Calculated properties

Compound & Space group & Functional & Bulk modulus [GPa] & expt. \\
\hline
Ga3NAs2 & P3m1, no. 156 & LDA & 90 & - \\
antifluorite sodium sulphide & - & PET-OMat-S+D3(BJ) (machine-learned potential) & 34 & bulk modulus 49.4 GPa (antifluorite, isothermal, literature value used as model input) \\